We ran ωB97X-D3(BJ) on gaseous Te(iPr)⁻ (singlet, anion of: isopropyltellurium) and found that its E_ZPE is 2.535 eV. When an interfacial Ge dangling bond (Si₂Ge back-bonds) at SiO₂ on unstrained Si₀.₅Ge₀.₅(001) (1.4 Å from interface 1 on the Si₀.₅Ge₀.₅ side) is calculated with DFT-HSE06 (remark: one site in one model; this method failed its lab check on Si and SiC), the +1/0 trap level above the Si₀.₅Ge₀.₅ valence band edge is 0.03 eV, the energy from the +1/0 defect transition level up to the Si₀.₅Ge₀.₅ CBM is 0.90 eV, the defect level (+1/0) above E_V of a-SiO₂ is 4.31 eV, the E_c − E(+1/0), amorphous SiO₂ is 3.16 eV, the 0/-1 trap level above the Si₀.₅Ge₀.₅ valence band edge is 0.61 eV and the energy from the 0/-1 defect transition level up to the Si₀.₅Ge₀.₅ CBM is 0.32 eV. We ran DD-r2SCAN on platinum in an interstitial position (Ptᵢ) in 4H-SiC (total spin moment of 0 μB in the +2 charge state and 1 μB in the +1 charge state) and found that its generalised configuration coordinate offset ΔQ between the +2 and +1 charge states is 3.06 amu^½ Å and its largest atomic displacement between the +2 and +1 charge states is 0.37 angstrom. When a complex of a vacancy on the germanium sublattice and hydrogen in an interstitial position (V_{Ge}–Hᵢ) in quartz-type GeO₂ (most stable configuration of each charge state) is calculated with DFT-HSE06 (remark: the supercell may bias an open shell's anisotropy; not checked against measurements), the change in defect formation energy at -1.5% volumetric strain under hydrostatic deformation, charge state 0 is -40 meV, the change in defect formation energy at +1.5% volumetric strain under hydrostatic deformation, charge state 0 is 37 meV, the change in defect formation energy at -2% biaxial strain in the (001) plane for charge state 0 is -181 meV, the change in defect formation energy at +2% biaxial strain in the (001) plane for charge state 0 is 159 meV, the change in defect formation energy at -1% strain under uniaxial stress along [100] for charge state 0, most favorable orientation is -118 meV and the change in defect formation energy at +1% strain under uniaxial stress along [100] for charge state 0, most favorable orientation is -17 meV.